the surface reaction Me-amd(ads) + H2O2(ads) → HMe-amd(ads) + OOH(ads) on Co(0001) (HMe-amd: N,N'-dimethylacetamidine, Me-amd: N,N'-dimethylacetamidinate) was studied in rev-vdW-DF2 (remark: a reactant or product has no intact minimum), where its O-H bond length in the transition state (breaking bond) equals 1.26 Å, its dTS(N-H), forming bond equals 1.25 Å, its TS imaginary mode frequency with a frozen slab (absolute value) equals 822 cm-1, its net Bader charge on the adsorbate in the activated complex equals -0.72 e and its ZPE correction to Ea,fwd equals -0.11 eV.

hydrogen loss from adsorbed H2O2 (H2O2* → OOH* + H*) on the Ir(111) slab carrying 1.9 preadsorbed C5H4Me groups per nm² (lateral cell area: 1.61 nm²) was studied in rev-vdW-DF2, where its O-H bond length in the transition state (breaking bond) equals 1.37 Å, its TS imaginary mode frequency with a frozen slab (absolute value) equals 1045 cm-1, its net Bader charge on the adsorbate in the activated complex equals -0.29 e and its ZPE correction to Ea,fwd equals -0.18 eV.

Within rev-vdW-DF2, the reaction CH3OH* → CH3O* + H* on Mo(110) precovered with 5.3 Cl per nm² (1.12 nm² cell) (remark: the layer rearranges into a higher form than its reference, and a lower one may exist) is found to have an O-H bond length in the transition state (breaking bond) of 1.20 Å, a TS imaginary mode frequency with a frozen slab (absolute value) of 1089 cm-1, a net Bader charge on the adsorbate in the activated complex of -0.35 e and a ZPE correction to Ea,fwd of -0.19 eV.

Within rev-vdW-DF2, the decomposition of surface-bound CH3CH2OH to surface-bound CH3CH2O and H on Ru(0001) with 2.9 coadsorbed PF3 per nm² (lateral cell area: 1.02 nm²) is found to have an O-H bond length in the transition state (breaking bond) of 1.45 Å, a TS imaginary mode frequency with a frozen slab (absolute value) of 1134 cm-1, a net Bader charge on the adsorbate in the activated complex of -0.30 e and a ZPE correction to Ea,fwd of -0.25 eV.

the elementary step CH2OH* → HCHO* + H* on the Al/Cu-terminated θ-CuAl2(101) surface was studied in rev-vdW-DF2, where its O-H bond length in the transition state (breaking bond) equals 1.40 Å, its TS imaginary mode frequency with a frozen slab (absolute value) equals 1241 cm-1, its net Bader charge on the adsorbate in the activated complex equals -1.46 e and its ZPE correction to Ea,fwd equals -0.19 eV.